Computed values

r²SCAN gives Sc2NiPt3 [Cmmm] a mean Sc Bader volume of 9.5 Å³, a mean Ni Bader volume of 12.3 Å³ and a mean Pt Bader volume of 20.7 Å³.
r²SCAN gives barium tetratitanate (BaTi4O9) [Pmmn] a mean Ba Bader volume of 24.6 Å³, a mean Ti Bader volume of 6.9 Å³ and a mean O Bader volume of 13.6 Å³.
r²SCAN predicts that Na4RuH6 [R-3c] has a mean Na Bader volume of 10.1 Å³, a mean Ru Bader volume of 18.4 Å³ and a mean H Bader volume of 12.4 Å³.
r²SCAN gives Rh3In3Ga [R-3m] a mean Rh Bader volume of 18.9 Å³, a mean In Bader volume of 17.2 Å³ and a mean Ga Bader volume of 15.1 Å³.
r²SCAN gives HfCuSn [P63mc] a mean Hf Bader volume of 15.9 Å³, a mean Cu Bader volume of 15.6 Å³ and a mean Sn Bader volume of 23.5 Å³.
r²SCAN gives Mg2Pd4SnSb [R-3m] a mean Mg Bader volume of 5.6 Å³, a mean Pd Bader volume of 20.9 Å³, a mean Sn Bader volume of 19.0 Å³ and a mean Sb Bader volume of 21.3 Å³.
r²SCAN gives ZrPd5Zn [P4/mmm] a mean Zr Bader volume of 12.4 Å³, a mean Pd Bader volume of 17.8 Å³ and a mean Zn Bader volume of 11.4 Å³.
r²SCAN predicts that VMnCoRu [F-43m] has a mean V Bader volume of 9.6 Å³, a mean Mn Bader volume of 10.6 Å³, a mean Co Bader volume of 13.0 Å³ and a mean Ru Bader volume of 17.9 Å³.